Calculated properties

| compound | symmetry | system | method | result | experiment |
|---|---|---|---|---|---|
| CaRuSi | P4/nmm, No. 129 | - | r2SCAN | calculated density 4.69 g/cm^3; energy relative to competing phases -66 meV atom⁻¹; cohesive energy 5.07 eV/atom; density of states at the Fermi level 0.32 per eV per atom | - |
| Cu2MgO4 | P-1, No. 2 | - | r2SCAN+rVV10 | calculated density 4.75 g/cm^3; cohesive energy 4.34 eV/atom | - |
| lutetium oxysulfate | I-42m, No. 121 | - | PBE | calculated density 7.10 g/cm^3; energy relative to competing phases 69 meV atom⁻¹; cohesive energy 5.91 eV/atom | - |
| YCuTe2 | P63mc, No. 186 | - | r2SCAN+rVV10 | calculated density 6.09 g/cm^3; energy relative to competing phases 35 meV atom⁻¹; cohesive energy 4.41 eV/atom | - |
| tetragonal CsPb2Cl5 | - | - | r2SCAN | calculated density 4.82 g/cm^3; energy relative to competing phases -12 meV atom⁻¹; cohesive energy 3.25 eV/atom | - |
| Hf4OS | P63/mmc, No. 194 | - | r2SCAN | calculated density 12.21 g/cm^3; energy relative to competing phases 61 meV atom⁻¹; cohesive energy 6.70 eV/atom; density of states at the Fermi level 0.33 per eV per atom | - |
| YNi2Si3 | I4/mmm, No. 139 | - | r2SCAN | calculated density 5.36 g/cm^3; cohesive energy 5.28 eV/atom; density of states at the Fermi level 0.47 per eV per atom | - |
| lithium aluminum disulfide | Pna21, No. 33 | - | r2SCAN | calculated density 2.05 g/cm^3; energy relative to competing phases -93 meV atom⁻¹; cohesive energy 4.24 eV/atom | - |
| TlZrTe2 | R3m, No. 160 | - | r2SCAN+rVV10 | calculated density 7.58 g/cm^3; energy relative to competing phases 6 meV atom⁻¹; cohesive energy 4.14 eV/atom; density of states at the Fermi level 0.65 per eV per atom | - |
| PbFCl-type neodymium oxychloride | - | - | LDA | calculated density 6.20 g/cm^3 | - |
| Np2Ni3As4 | Pm, No. 6 | - | r2SCAN | calculated density 10.03 g/cm^3; energy relative to competing phases -1 meV atom⁻¹; cohesive energy 4.59 eV/atom; density of states at the Fermi level 0.55 per eV per atom | - |
| CsLaPt4 | R-3m, No. 166 | - | r2SCAN+rVV10 | calculated density 13.94 g/cm^3; energy relative to competing phases 72 meV atom⁻¹; cohesive energy 5.58 eV/atom; density of states at the Fermi level 0.49 per eV per atom | - |
| SrSn2Br6 | C2/m, No. 12 | - | rev-vdW-DF2 | calculated density 4.59 g/cm^3; energy relative to competing phases 21 meV atom⁻¹ | - |
| Ba2Pd2In | Fdd2, No. 43 | - | r2SCAN | calculated density 6.96 g/cm^3; energy relative to competing phases 10 meV atom⁻¹; cohesive energy 3.58 eV/atom; density of states at the Fermi level 0.69 per eV per atom | - |
| Na5Sr2Sb3 | I4/mmm, No. 139 | - | r2SCAN | calculated density 3.66 g/cm^3; energy relative to competing phases 35 meV atom⁻¹; cohesive energy 2.48 eV/atom | - |
| Sr3GaN3 | P63/m, No. 176 | - | r2SCAN | calculated density 4.64 g/cm^3; energy relative to competing phases -30 meV atom⁻¹; cohesive energy 4.03 eV/atom | density 4.616 g/cm³ (hexagonal, 235 K, X-ray density) |
| sodium orthogermanate | P-1, No. 2 | - | r2SCAN | calculated density 3.14 g/cm^3; energy relative to competing phases -123 meV atom⁻¹; cohesive energy 4.05 eV/atom | - |
| Ge2SeS | P21/m | - | r2SCAN+rVV10 | calculated density 4.76 g/cm^3; energy relative to competing phases 30 meV atom⁻¹; cohesive energy 3.72 eV/atom | - |
| lead metagermanate | R-3, No. 148 | - | r2SCAN+rVV10 | calculated density 7.24 g/cm^3; energy relative to competing phases -18 meV atom⁻¹; cohesive energy 4.80 eV/atom | PbGeO3 (phase not stated): density 6.54 g/cm³ (single crystal) |
| rock-salt YS | Fm-3m | - | r2SCAN+rVV10 | calculated density 4.81 g/cm^3; energy relative to competing phases -35 meV atom⁻¹; cohesive energy 6.02 eV/atom; density of states at the Fermi level 0.44 per eV per atom | density 4.95 g/cm³ |
| PrFeSi3 | I4mm, No. 107 | spin polarization neglected | r2SCAN | calculated density 5.62 g/cm^3; density of states at the Fermi level 0.385 per eV per atom | - |
| SrLaAl6 | Amm2 | - | r2SCAN | calculated density 3.47 g/cm^3; energy relative to competing phases 18 meV atom⁻¹; cohesive energy 3.78 eV/atom; density of states at the Fermi level 0.33 per eV per atom | - |
| Cs3KCuCl5 | P4mm | - | rev-vdW-DF2 | calculated density 3.43 g/cm^3 | - |
| Na3La2Th | P-3m1, No. 164 | - | BEEF-vdW | calculated density 4.43 g/cm^3; density of states at the Fermi level 0.96 per eV per atom | - |
| NbNi6Al | Fm-3m, No. 225 | - | r2SCAN | calculated density 8.52 g/cm^3; energy relative to competing phases 34 meV atom⁻¹; cohesive energy 5.07 eV/atom; density of states at the Fermi level 0.17 per eV per atom | - |
| InCrO4Cl | C2/m | - | r2SCAN+rVV10 | calculated density 3.83 g/cm^3; energy relative to competing phases -33 meV atom⁻¹; cohesive energy 4.47 eV/atom | - |
| LiGaSnO4 | P4122, No. 91 | - | r2SCAN+rVV10 | calculated density 5.57 g/cm^3; energy relative to competing phases 35 meV atom⁻¹; cohesive energy 4.88 eV/atom | - |
| LaCu3Zn2 | P6/mmm, No. 191 | - | r2SCAN | calculated density 7.73 g/cm^3; energy relative to competing phases 35 meV atom⁻¹; cohesive energy 3.31 eV/atom; density of states at the Fermi level 0.53 per eV per atom | - |
| Mo6SbS8 | R-3, No. 148 | - | r2SCAN | calculated density 5.71 g/cm^3; energy relative to competing phases 88 meV atom⁻¹; cohesive energy 4.70 eV/atom; density of states at the Fermi level 0.46 per eV per atom | - |
| Hg3SiO5 | P21/m, No. 11 | - | r2SCAN+rVV10 | calculated density 9.11 g/cm^3; energy relative to competing phases 58 meV atom⁻¹; cohesive energy 3.62 eV/atom | - |
| Be2AlCN | P63/mmc, No. 194 | - | r2SCAN | calculated density 2.91 g/cm^3; energy relative to competing phases 113 meV atom⁻¹; cohesive energy 5.43 eV/atom | - |
| BaAc3 | Pm-3m, No. 221 | - | PBE | calculated density 7.12 g/cm^3; energy relative to competing phases 74 meV atom⁻¹; cohesive energy 3.16 eV/atom; density of states at the Fermi level 2.08 per eV per atom | - |